Computed values

Q: What does HSE06 + one-dimensional multiphonon theory give for an interstitial H atom adjacent to a F-on-O substitution in monoclinic hafnium oxide (O sublattice position coordinated by 3 Hf atoms, mean separation 2.08 Å, total spin magnetization 1 μB (charge state +1), 0 μB (charge state 0), metastable state of the +1 defect) (remark: one charge is never the lowest (negative U); one vibration describes it poorly; the host also self-traps holes; such values missed their lab check badly, and real capture can be far faster)?
A: The direct multiphonon capture cross-section at 300 K (hole capture at charge 0) is 1.6e-16 cm², the direct multiphonon capture cross-section at 150 K (hole capture at charge 0) is 1.8e-16 cm², the direct multiphonon capture cross-section at 450 K (hole capture at charge 0) is 1.7e-16 cm², the direct multiphonon capture coefficient at 300 K (hole capture at charge 0) is 1e-09 cm³/s and the activation energy of the capture cross-section near 300 K (hole capture at charge 0) is 0.00 eV.